Formula	Space group	Functional	Result
CuIn2S4	Imma	r2SCAN	m_e* 1.40 m_e
Mn2CrTaO6	R3	r²SCAN+U	distance to the convex hull 44 meV/atom; ρ 6.66 g/cm³; formation energy with SOC -2.532 eV atom⁻¹
Ba2Pd4ZnSn3	P-4m2	r2SCAN	⟨q_Bader⟩(Ba) 1.29 e; ⟨q_Bader⟩(Pd) -0.81 e; ⟨q_Bader⟩(Zn) 0.20 e; ⟨q_Bader⟩(Sn) 0.16 e
AlWO4	Cmmm	r²SCAN+U	aluminum 3p occupation number per atom 0.6; normalized first moment of the occupied Al 3p projected density of states about the VBM -5.68 eV; tungsten 5d occupation number per atom 3.2; normalized first moment of the occupied W 5d projected density of states about the VBM -4.85 eV; oxygen 2p occupation number per atom 5.0; normalized first moment of the occupied O 2p projected density of states about the VBM -4.27 eV
Ti2MoSi6	C222	r2SCAN	⟨q_Bader⟩(Ti) 1.26 e; ⟨q_Bader⟩(Mo) 0.23 e; ⟨q_Bader⟩(Si) -0.46 e
Rb2Hf3OF12	R-3m	r2SCAN	bulk modulus 66 GPa
Li2TlAlSe4	I-4	r²SCAN+rVV10	stiffness matrix element C16 -0.9 GPa
La2Pd3AuGa4	P-4m2	r2SCAN	bulk modulus 106 GPa
La6FeSn2	Fm-3m	r2SCAN	imaginary part of the dielectric constant due to interband transitions at 3 eV 18; imaginary part of the dielectric constant due to interband transitions at 5 eV 7.5
YPd6Zn6	Immm	r2SCAN	imaginary part of the dielectric constant due to interband transitions at 0.5 eV 99; imaginary part of the dielectric constant due to interband transitions at 0.75 eV 48; imaginary part of the dielectric constant due to interband transitions at 1 eV 37; imaginary part of the dielectric constant due to interband transitions at 1.25 eV 32; imaginary part of the dielectric constant due to interband transitions at 1.5 eV 25; imaginary part of the dielectric constant due to interband transitions at 2 eV 14
RbCoNpS3	P21/m	r²SCAN+rVV10	m_e* 3.10 m_e
Pd3PtSe4	P42/m	r2SCAN	⟨q_Bader⟩(Pd) 0.21 e; ⟨q_Bader⟩(Pt) 0.03 e; ⟨q_Bader⟩(Se) -0.17 e
HoNiSn	Pnma	r2SCAN	imaginary part of the dielectric constant due to interband transitions at 0.5 eV 33; imaginary part of the dielectric constant due to interband transitions at 0.75 eV 18; imaginary part of the dielectric constant due to interband transitions at 1 eV 19; imaginary part of the dielectric constant due to interband transitions at 1.25 eV 19; imaginary part of the dielectric constant due to interband transitions at 1.5 eV 19; imaginary part of the dielectric constant due to interband transitions at 2 eV 15
CuMnTeO6	Pc	r²SCAN+U	magnetic moment per atom 0.22 μB per atom
SrYIn6	P4/mmm	r2SCAN	shear modulus 26.5 GPa; elastic modulus (E) 67.0 GPa; Poisson's ratio σ 0.26; ρ 6.87 g/cm³; inverse volume compressibility 47.2 GPa; universal elastic anisotropy index 0.13
AgMnSe2	R3m	r2SCAN	magnetization 0.53 T; spin polarization at the Fermi level 100 %
Co2Ni6Rh	C2/m	r2SCAN	stiffness matrix element C44 161 GPa; stiffness matrix element C55 87.9 GPa; stiffness matrix element C66 147 GPa; stiffness matrix element C15 27.5 GPa; stiffness matrix element C25 21.4 GPa; stiffness matrix element C35 -36.4 GPa
Mn3Zn5	Cmmm	r2SCAN	bulk modulus 91 GPa
RaYAgSe3	Cmcm	r²SCAN+rVV10	formation enthalpy -1.78 eV atom⁻¹
MnPt2Ga2	Pmmn	r2SCAN	magnetic moment per atom 0.86 μB per atom
Ca2TiIrO6	P21/c	r2SCAN	⟨q_Bader⟩(Ca) 1.61 e; ⟨q_Bader⟩(Ti) 2.30 e; ⟨q_Bader⟩(Ir) 1.79 e; ⟨q_Bader⟩(O) -1.22 e
NaRa2AmO6	Fm-3m	r2SCAN	formation enthalpy -2.42 eV atom⁻¹
Zn4As2P	Fd-3m	r2SCAN	average Bader volume of Zn 15.6 Å3; average Bader volume of As 24.5 Å3; average Bader volume of P 27.6 Å3
Na2Al2O(BO3)2	P-31c	HSE06	theoretical minimum direct energy gap 6.14 eV; theoretical energy gap including spin-orbit interaction 6.10 eV